DFT results

HSE06//r2SCAN+rVV10 gives the removal of one surface atom as GeO(g) on Ge(110) with a full H monolayer, one per outermost Ge, plus 8.8 adsorbed O per nm² (cell area 1.36 nm²) (remark: not checked against measurements; an upper bound) a removal energy (at the easiest site found, with any ligands taken from the surface) of 4.13 eV.

RPBE//r2SCAN+rVV10 gives the removal of one surface atom as NH3(g) on GaN(10-10) carrying 8.1 × 10¹⁴ HF cm⁻² on a termination of one NH₂ per top Ga and one H per top N (cell area 0.99 nm²) (remark: not checked against measurements; an upper bound) a removal energy (at the easiest site found, with any ligands taken from the surface) of 0.24 eV.

r2SCAN+rVV10 gives the removal of one surface atom as SiHBr(g) on initially bare Si(111), with adatoms and rest atoms (2×2), after adsorbing 3.9 HBr per nm² (1.53 nm² cell) (remark: not checked against measurements; a rebuilt layer, which a real surface needn't reach; an upper bound) a removal energy (at the easiest site found, with any ligands taken from the surface) of 4.57 eV.

r2SCAN+rVV10 predicts that the removal of one surface atom as CBr(g) on diamond(100)-(2×1), with one H on each dimer atom, after replacing 1.0 H per nm² by Br (cell area 1.01 nm²) (remark: not checked against measurements; an upper bound) has a removal energy (at the easiest site found, with any ligands taken from the surface) of 9.39 eV.

HSE06//r2SCAN+rVV10 predicts that the removal of one surface atom as CO2(g) on initially bare 4H-SiC(11-20), after adsorbing 22.4 O per nm² (1.07 nm² cell) (remark: not checked against measurements; a lower structure may exist; a rebuilt layer, which a real surface needn't reach; an upper bound) has a removal energy (at the easiest site found, with any ligands taken from the surface) of 1.10 eV.

RPBE//r2SCAN+rVV10 gives the removal of one surface atom as PBr3(g) on Br-covered InP(110) at a coverage of 4.1 Br atoms/nm², starting from the clean surface (cell area 1.47 nm²) (remark: not checked against measurements; a rebuilt layer, which a real surface needn't reach; an upper bound) a removal energy (at the easiest site found, with any ligands taken from the surface) of 3.86 eV.